TiW2Mn (space group F-43m), Cr substituting for Mn, 1 in 8
functional: BEEF-vdW
density of states within about 0.4 eV of the Fermi level: 0.714 states/eV per atom